DFT results

Q: What does DFT-r2SCAN give for a Si dangling bond (backed by two O and one Si) with added F near the interface of SiO2 on Si(001) (model 2) (0.9 Å into the amorphous SiO2 from interface 1) (remark: one site in one model; shallow levels aren't counted; a lower structure may be missing)?
A: The stable charge state throughout the Si band gap is 0.00 e.

Q: What does HISS give for a regular Si atom (as a self-trapping site) near the interface of HfO2/SiO2 on Si(001) (0.2 Å into the amorphous HfO2 from interface 2, the first interface of SiO2 with HfO2, at a site bonded to 4 O) (remark: one site in one model; shallow levels aren't counted)?
A: The stable charge state throughout the Si band gap is 0.00 e.